Computed values

When the (331) surface plane of cubic SnPdLi2 in F-43m is calculated with r²SCAN, the surface energy γ is 0.87 J/m^2.

When the (110) surface plane of cubic Ni20Mo3B6 in Fm-3m (nonmagnetic calculation) is calculated with PBEsol, the surface energy γ is 2.81 J/m^2.

We ran r²SCAN on the (001) surface plane of monoclinic Be5Cu15Mg13 in Cm and found that its surface energy γ is 0.99 J/m^2.

We ran r²SCAN on the (102) surface plane of orthorhombic Cu4S3 in P2_12_12 and found that its surface energy γ is 0.51 J/m^2.